{"formula": "Hf2 S4 Se2 Zr1", "sg": "P3m1, no. 156", "case": "tellurium substitutional on selenium (next to 3 Hf), 1 in every 8 substituted", "xc": "r²SCAN+D3(BJ)", "length of lattice vector a [angstrom]": 3.691, "cell length c [angstrom]": 18.09, "⟨dNN⟩ (dopant site, 3-fold coordination) [angstrom]": 2.865, "relative change in volume per atom [%]": 1.252}
{"formula": "Rb2In2As2O", "sg": "C2/m", "xc": "r2SCAN meta-GGA", "atomic volume [Å3/atom]": 27.8}
{"formula": "C3 N4 Ti8", "sg": "C2/m, no. 12", "case": "silicon substitutional on carbon (site 2 of 2), 1 in every 6 substituted", "xc": "HSE06 hybrid DFT", "substitution energy [eV]": 4.57}
{"formula": "Al7 Ba3 Mg2", "sg": "R3̄m, no. 166", "xc": "TM", "DOS within ~0.4 eV of EF [states/eV per atom]": 0.458}
{"formula": "Ca2PtAu", "sg": "Amm2", "case": "(010) surface, 5.8 Å film", "xc": "DFT (PBEsol)", "work function Φ [eV]": 3.14}
{"formula": "Al1 F5 H2 K2 O1", "sg": "Cmcm, no. 63", "case": "tin substitutional on aluminum, 1 in every 4 substituted", "xc": "HSE06 hybrid DFT", "remark": "doubtful: differences from other cells or methods may come from unequal k-meshes, smearings or other settings", "largest local magnetic moment (spin contribution) [μB]": 0.255}
{"formula": "B2 Fe1 Mn2(101) slab", "sg": "P4/mbm, no. 127", "case": "6.4 Å slab", "xc": "HISS", "computed band-gap energy [eV]": 0.00}
{"formula": "Se8 Ti3 Zr1", "case": "neutral zirconium-on-titanium antisite defect in a sheet, calculated in a cell of 36 atoms", "xc": "HISS", "electron affinity (EA) [eV]": 5.21}
{"formula": "As3 Ba1 Mn3", "sg": "P6₃/m, no. 176", "xc": "optB88-vdW", "DOS within ~0.4 eV of EF [states/eV per atom]": 0.788, "spin polarization near EF [%]": 28.13, "largest local magnetic moment (spin contribution) [μB]": 0.373}
{"formula": "Ni6 Ta1 V2 Zn3", "sg": "Cmmm, no. 65", "xc": "DFT (PBEsol)", "DOS within ~0.4 eV of EF [states/eV per atom]": 0.649, "Hill shear modulus [GPa]": 87.23, "modulus of elasticity (Hill average) [GPa]": 227.9, "Γ-point frequency of the computational cell's topmost phonon branch [cm⁻¹]": 288.7, "mixing enthalpy with respect to P4/mmm VNi₂Zn and P4/mmm TaNi₂Zn [meV/atom]": -7.688, "polycrystalline Poisson's ratio ν (Hill average)": 0.306}
{"formula": "Ba1 O6 Os1 Te1", "sg": "P312, no. 149", "case": "neutral lithium interstitial, 27-atom simulation cell, with respect to the elemental phases", "xc": "AM05", "remark": "doubtful: it includes the strain energy of another functional's geometry", "defect formation energy [eV]": -1.95}
{"formula": "Ca3 Cu2 O5(010) slab", "sg": "Immm, no. 71", "case": "3.8 Å slab", "xc": "WC", "E_vac − E_VBM [eV]": 3.95}
{"formula": "Mg1 Pd2 Sc3(110) slab", "sg": "P4/mmm, no. 123", "case": "7.1 Å slab", "xc": "DFT (PBEsol)", "surface energy σ [J/m^2]": 1.27}
{"formula": "coesite (silica)", "sg": "C2/c, no. 15", "case": "lithium substitutional on silicon (site 1 of 2), 1 in every 8 substituted", "xc": "DFT (PBEsol)", "total magnetic moment per cell [μB]": 3, "largest local magnetic moment (spin contribution) [μB]": 0.570}
{"formula": "Ni1 Sb1 Sn1", "sg": "Pmn2₁, no. 31", "case": "palladium substitutional on nickel, 1 in every 8 substituted", "xc": "DFT (PBEsol)", "DOS within ~0.4 eV of EF [states/eV per atom]": 0.364}
{"formula": "Br2 Cl4 Cs1 K1 Mn1", "sg": "I4̄m2, no. 119", "xc": "TM", "remark": "doubtful", "harmonic average of the effective mass of holes over crystal directions [m0]": 1.317}
{"formula": "As1 Au1 Te1", "sg": "Pca2₁, no. 29", "case": "neutral missing tellurium atom, calculated in a cell of 24 atoms", "xc": "r²SCAN+rVV10", "computed energy gap between occupied and unoccupied states [eV]": 0.042}
{"formula": "Au1 Cu1 Si2 Sr1(100) slab", "sg": "I4̄m2, no. 119", "case": "8.5 Å slab", "xc": "r²SCAN+SOC", "surface energy σ [J/m^2]": 1.05}
{"formula": "Ag2 Mn1 S4 Si1", "sg": "I4̄2m, no. 121", "xc": "HSE06 hybrid DFT", "E_f [eV atom⁻¹]": -0.66}
{"formula": "ScCuIn", "sg": "P63/mmc", "xc": "r2SCAN meta-GGA", "length of lattice vector a [angstrom]": 4.500, "cell length c [angstrom]": 6.397}
{"formula": "TaMo3S4Se4", "sg": "P1", "case": "Te substituting for Se (site 3 of 4), 1 in 8", "xc": "DFT-LDA", "DOS within ~0.4 eV of EF [states/eV per atom]": 0.310}
{"formula": "Ag3 Al1", "sg": "C2/c, no. 15", "xc": "r2SCAN meta-GGA", "computed band-gap energy [eV]": 0.00}
{"formula": "C4 Hf2 Si1 Zr1(112̄0) slab", "sg": "P3m1, no. 156", "case": "7.0 Å slab", "xc": "HSE06 hybrid DFT", "surface energy σ [J/m^2]": 1.74}
{"formula": "Au2 Cu5 Pd4", "sg": "C2/m, no. 12", "xc": "DFT-LDA", "DOS within ~0.4 eV of EF [states/eV per atom]": 0.431}